compound & symmetry & system & functional & result \\
\hline
C14 Ta$_{2}$Ni$_{3}$Si & - & (10$\bar{1}$1) face & r2SCAN & surface energy 2.77 J/m2 \\
NaY$_{2}$RuIrH$_{12}$ & R3m & - & r2SCAN & volume 9.8 Å³/atom \\
CoRhIrS4 & Imma & - & r²SCAN+rVV10 & shear modulus 54 GPa; Young's modulus 140 GPa \\
RbBaTiTaO$_{6}$ & P3m1 & - & r²SCAN, of the electrons alone, at long wavelengths & birefringence 0.068; refractive index 2.174 \\